DFT results

At the HSE06 level, C_O-Ca_Al in α-aluminum oxide (ground-state structure at each charge state q) (remark: not checked against measurements) shows a charge-state -1 relaxation volume, Fermi level pinned to the valence band edge of 17.8 Å3 and a relaxation volume for q = -1, EF at the CBM of 9.6 Å3.
According to HSE06, N on O's site next to Sn on Hf's site in monoclinic HfO2 (P21/c) (in its lowest form at each charge) (remark: not checked against measurements) has a charge-state +2 relaxation volume, Fermi level pinned to the valence band edge of 2.8 Å3 and a relaxation volume for q = +2, EF at the CBM of 2.9 Å3.
At the HSEsol level, Ca_Ga-H_i in β-gallium(III) oxide (ground-state structure at each charge state q) (remark: not checked against measurements) shows a relaxation volume in charge state 0 of 12.7 Å3, a rate of change of formation energy with (001) in-plane biaxial tensile strain at charge 0 of -256 meV/% and a dE_f/dε (uniaxial stress ∥ [100], tensile ε > 0, q = 0) of -82 meV/%.
At the HSE06 level, the As_Se defect in zinc-blende ZnSe (ground-state structure at each charge state q) (remark: not checked against measurements) shows a relaxation volume in charge state 0 of 2.2 Å3, a rate of change of formation energy with (001) in-plane biaxial tensile strain at charge 0 of -7 meV/%, a strain derivative of the defect formation energy for uniaxial stress along [110] (tensile strain positive), charge state 0, minimum over defect orientations of -17 meV/% and a strain sensitivity of the defect formation energy under [110] uniaxial tensile stress, signed maximum over orientations (q = 0) of 9 meV/%.
At the DD-r2SCAN level, B_Si-Sc_Si in 4H-silicon carbide (ground-state structure at each charge state q) (remark: not checked against measurements) shows a charge-state -1 relaxation volume, Fermi level pinned to the valence band edge of 2.6 Å3, a relaxation volume for q = -1, EF at the CBM of 2.2 Å3, a gradient of formation energy against tensile biaxial strain, (001) plane, charge -1, p-type limit (EF at VBM) of -106 meV/%, a strain sensitivity of the defect formation energy under [100] uniaxial tensile stress, signed minimum over orientations (q = -1, Fermi level at VBM) of -44 meV/% and a maximum strain derivative of the defect formation energy over orientations, uniaxial tension along [100], charge state -1, Fermi level at the VBM of -38 meV/%.
At the HSE06 level, Al_Si-Al_Si in disilicon dinitride oxide (Cmc2_1) (ground-state structure at each charge state q) (remark: not checked against measurements) shows a relaxation volume in charge state 0 of 13.1 Å3.
At the HSE06 level, the Mn_i defect in cubic yttria (at the lowest point of the migration energy curve) (remark: depends on the cell's size; a rival form or path lies close; not checked against measurements) shows a charge-state +3 relaxation volume, Fermi level pinned to the valence band edge of 13.9 Å3 and a relaxation volume for q = +3, EF at the CBM of 27.8 Å3.
According to DD-r2SCAN, Mg_Ga-S_As in ZB gallium(III) arsenide (ground-state structure at each charge state q) has a relaxation volume in charge state 0 of 2.6 Å3, a rate of change of formation energy with (001) in-plane biaxial tensile strain at charge 0 of -14 meV/%, a strain derivative of the defect formation energy for uniaxial stress along [110] (tensile strain positive), charge state 0, minimum over defect orientations of -8 meV/% and a strain sensitivity of the defect formation energy under [110] uniaxial tensile stress, signed maximum over orientations (q = 0) of -6 meV/%.
According to PBEsol, the S_i defect in wurtzite zinc(II) oxide (at the lowest point of the migration energy curve) (remark: a rival form or path lies close; not checked against measurements) has a relaxation volume in charge state 0 of 17.2 Å3.
At the DD-r2SCAN level, F_O-Ge_La in hexagonal lanthana (P-3m1) (ground-state structure at each charge state q) (remark: not checked against measurements) shows a charge-state +2 relaxation volume, Fermi level pinned to the valence band edge of 0.7 Å3, a relaxation volume for q = +2, EF at the CBM of 1.7 Å3, a gradient of formation energy against tensile biaxial strain, (001) plane, charge +2, p-type limit (EF at VBM) of 221 meV/%, a strain sensitivity of the defect formation energy under [100] uniaxial tensile stress, signed minimum over orientations (q = +2, Fermi level at VBM) of 11 meV/% and a maximum strain derivative of the defect formation energy over orientations, uniaxial tension along [100], charge state +2, Fermi level at the VBM of 58 meV/%.
At the HSE06 level, Mo on In's site next to N on O's site in bixbyite In2O3 (Ia-3) (in its lowest form at each charge) (remark: not checked against measurements) shows a charge-state +2 relaxation volume, Fermi level pinned to the valence band edge of -1.5 Å3, a relaxation volume for q = +2, EF at the CBM of 10.4 Å3, a (dE_f/dε_∥)_min over orientations, (001) biaxial strain, tension positive, q = +2, EF = E_VBM of -2 meV/%, a max. slope of formation energy vs. (001) biaxial tensile strain across orientational variants of the defect, q = +2, EF = VBM of 27 meV/%, a strain sensitivity of the defect formation energy under [110] uniaxial tensile stress, signed minimum over orientations (q = +2, Fermi level at VBM) of -29 meV/% and a maximum strain derivative of the defect formation energy over orientations, uniaxial tension along [110], charge state +2, Fermi level at the VBM of 28 meV/%.
At the r²SCAN level, Zr_Si-V_Si in α-quartz silicon dioxide (ground-state structure at each charge state q) (remark: depends on the cell's size; not checked against measurements) shows a charge-state -1 relaxation volume, Fermi level pinned to the valence band edge of 10.4 Å3 and a relaxation volume for q = -1, EF at the CBM of -4.5 Å3.